Calculated properties

| Formula | Symmetry | Theory | Average volume per atom [Å³/atom] |
|---|---|---|---|
| RuGa15Bi8P8 (ruthenium gallium bismuth phosphide) | C2, #5 | r2SCAN+rVV10 | 25 |
| SrCaLaSbO6 | P-1, #2 | DFT-r2SCAN | 15 |
| Ba2(O2)F2 | C2/m, #12 | r2SCAN+rVV10 | 18 |
| Ca-Sc-In compound CaScIn6 | P4/mmm, #123 | DFT-r2SCAN | 24 |
| Pd6Au5As (palladium gold arsenide) | P4mm, #99 | DFT-r2SCAN | 16 |
| CdZn11Ti24O60 (cadmium zinc titanium oxide) | Imm2, #44 | DFT-r2SCAN | 13 |
| Th-Cu compound Th5Cu6 | Cmmm, #65 | DFT-r2SCAN | 22 |
| LuZnGaO4 | R3m | DFT-r2SCAN | 12 |